{"compound": "In0.4375Ga0.5625As/In0.5Ga0.5P on GaAs(001)", "method": "HSE06 with spin–orbit coupling", "band offset CBM(second layer) − CBM(first layer) [eV]": 0.529, "band offset VBM(first layer) − VBM(second layer) [eV]": 0.626, "computed band gap of the first layer [eV]": 0.784, "computed band gap of the second layer [eV]": 1.94}
{"compound": "silicon–SiGe (90.625% Ge) heterointerface, (001) orientation, at the in-plane lattice constant of Si", "method": "HSE06 with spin–orbit coupling", "band offset CBM(second layer) − CBM(first layer) [eV]": 0.343, "band offset VBM(first layer) − VBM(second layer) [eV]": -0.953, "computed band gap of the first layer [eV]": 1.12, "computed band gap of the second layer [eV]": 0.513}
{"compound": "InAsSb (18.75% Sb)–AlAsSb (87.5% Sb) heterointerface, (001) orientation, at the in-plane lattice constant of InAs", "method": "HSE06 with spin–orbit coupling", "band offset CBM(second layer) − CBM(first layer) [eV]": 1.30, "band offset VBM(first layer) − VBM(second layer) [eV]": 0.0848, "computed band gap of the first layer [eV]": 0.112, "computed band gap of the second layer [eV]": 1.50}
{"compound": "In0.1875Ga0.8125As0.0625Sb0.9375–gallium antimonide heterointerface, (001) orientation, at the in-plane lattice constant of GaSb", "method": "HSE06 with spin–orbit coupling", "band offset CBM(second layer) − CBM(first layer) [eV]": 0.176, "band offset VBM(first layer) − VBM(second layer) [eV]": 0.0330, "computed band gap of the first layer [eV]": 0.380, "computed band gap of the second layer [eV]": 0.589}